r2SCAN meta-GGA gives Li4Mg5Zn16Se21Cl4 [I-4m2, tetragonal] a formation energy of -1.1 eV/atom.

r2SCAN meta-GGA gives ZrTa8Ni18 [I4/mmm, tetragonal] a magnetic moment of 0.0 μB/atom.

HSE06 hybrid DFT predicts that Gd2MgZrO6 [P2_1/c, monoclinic] has a calculated least direct gap of 6.28 eV, a density of 7.02 g/cm³ and an energy above competing phases of 39 meV/atom.

r2SCAN meta-GGA predicts that a MnPd4(121) slab [I4/m, tetragonal] has a work function of 4.9 eV.

r2SCAN+rVV10 predicts that KCuZrS3 [Cmcm] has a bulk modulus of 47 GPa.

r2SCAN meta-GGA predicts that the (311) surface of Co2BeAl [Fm-3m] (no spin) has a work function of 4.3 eV.

the study of adsorption in BEEF-vdW (on RPBE's structures) predicts that a Zr2TiC3(10-12) slab [P-3m1, trigonal] has a spread of the adsorption energy of H over BEEF-vdW's ensemble of 0.12 eV, a spread of the adsorption energy of OH over BEEF-vdW's ensemble of 0.30 eV and a spread of the adsorption energy of H less that of OH over BEEF-vdW's ensemble of 0.36 eV.

r2SCAN+rVV10 predicts that Cs2Sc15In15Te32 [R-3m, rhombohedral] has a formation energy of -1.0 eV/atom.

HSE06 hybrid DFT gives LaYN2 [Pna21] a calculated least direct gap of 2.89 eV and a calculated band gap with spin-orbit coupling of 2.85 eV.

r2SCAN+rVV10 predicts that Cd6GeTe8 [F-43m, cubic] has a formation energy of -0.4 eV/atom.

r2SCAN+rVV10 gives In3Ga3Al2As8 [I-43m, cubic] a volume of 25 Å³/atom.

r2SCAN+U+rVV10 gives the (011) surface of VO[BO2(OH)2] [P-1] a surface energy of 0.4 J/m2.

r2SCAN meta-GGA gives Nd5GaGe2O13 [P2_1/m, monoclinic] a density of 6.39 g/cm³ and an energy above competing phases of 10 meV/atom.

r2SCAN meta-GGA predicts that Li2Sc2W3TeO16 [P2, monoclinic] has a bulk modulus of 121 GPa.

r2SCAN meta-GGA predicts that a neutral cadmium-site vacancy (VCd) in CdAl3PbAs5 [R3m, rhombohedral] (in the cadmium-rich limit) has a formation energy of 0.0 eV.

r2SCAN+rVV10 predicts that NaHg2InTe4 [I-42m, tetragonal] has a density of 6.03 g/cm³, an energy above competing phases of 34 meV/atom and a cohesive energy of 2.30 eV/atom.

r2SCAN meta-GGA gives the (121) surface of CeMgZr3N6 [P21/m] a surface energy of 1.6 J/m2.

r2SCAN meta-GGA gives Gd3SiO5N [Cmc21] (remark: the magnetic order is undecided) a lead of parallel spins over the best other order of -3.4 meV per magnetic atom.

r2SCAN+rVV10 predicts that LiMo3Re3Te8 [R3, rhombohedral] has a formation energy of -0.3 eV/atom.

r2SCAN+rVV10 gives Li2CdAs4O12 [R-3, rhombohedral] a volume of 10 Å³/atom.

r2SCAN meta-GGA gives La5Th3Ge6 [R3, rhombohedral] a shear modulus of 30 GPa and a Young's modulus of 78 GPa.

derived from HSE06, and from the study of doping limits (r2SCAN, against HSE06's band edges) predicts that ZnSc4Ga2GeS12 [P2_1, monoclinic] has a span between the two doping limits of 0.71 eV.

r2SCAN+rVV10 predicts that Ca2O(O2) [P2/c] has a density of 3.30 g/cm³, an energy above competing phases of 37 meV/atom and a cohesive energy of 5.21 eV/atom.

r2SCAN+rVV10 predicts that Na2Sr7O8 [P-3m1, trigonal] has a formation energy of -2.7 eV/atom.

r2SCAN meta-GGA gives EuErRuH6 [F-43m, cubic] (remark: 4f moments left out) a magnetic moment of 0.8 μB/atom.

r2SCAN meta-GGA predicts that Hf2Te [C2/m] has a shear modulus of 42 GPa and a Young's modulus of 109 GPa.

NEVPT2 gives defect chalcopyrite HgAl2S4 an energy of Co²⁺'s ⁴T1(F) band of 0.79 eV and an energy of Co²⁺'s ⁴T1(P) band of 2.37 eV.

r2SCAN meta-GGA gives a CaCu2Si2(101) slab [I4/mmm, tetragonal] a surface energy of 1.3 J/m2.

r2SCAN meta-GGA predicts that Ti4Pt4AlGe3 [P-43m, cubic] has a density of 9.54 g/cm³, an energy above competing phases of 35 meV/atom, a cohesive energy of 5.67 eV/atom and a states at Fermi level of 0.77 per eV per atom.

r2SCAN-L predicts that Nb2Be17 [R-3m] has a magnetic moment of 0.0 μB/atom.

r2SCAN meta-GGA predicts that Sr4Mg3 [I4/mmm, tetragonal] has a volume of 40 Å³/atom.

r2SCAN meta-GGA predicts that LiB2PN4 [I-42m, tetragonal] has a bulk modulus of 279 GPa.